DFT results

With DFT (r2SCAN), we obtain for an extra Pt atom in amorphous Si3N4 (charge +1, mean over cells' lowest sites) (remark: this method missed its lab check; a learned potential made the glass; the guest binds to a flaw of the glass in some cells) a shortest interatomic distance from Pt of 2.05 Å.